Simulation summary

Lu2Y6O in Fm-3m, #225; WC; density of states within about 0.4 eV of the Fermi level 1.274 states/eV per atom
γ-GaSe in R3m, #160, iridium replacing selenium (site 1 of 2), substituted fraction x = 1/14; r2SCAN+rVV10; lattice constant a 3.778 Å; lattice constant c 22.37 Å; mean distance from the doped site to its 3 nearest neighbours 2.388 Å; change in volume per atom -6.005 %
Sc2SbBi in Pbcm, #57, selenium replacing bismuth, substituted fraction x = 1/8; DFT (r2SCAN); density of states within about 0.4 eV of the Fermi level 0.293 states/eV per atom
AlCoRh2 (11-20) in P3m1, #156, 4.0 Å thick film; hybrid DFT (HSE06); net moment 0.9 μB/atom